Formula, Symmetry, Theory, Bulk elastic modulus [GPa]
Ti4CrMnInSb, "Pmm2, no. 25", r2SCAN, 95
TeS7, "P212121, no. 19", r²SCAN+rVV10, 10
SrCaAu2As2, Pmma, r²SCAN+rVV10, 69
NbVSiO5, C2/c, r²SCAN+U, 177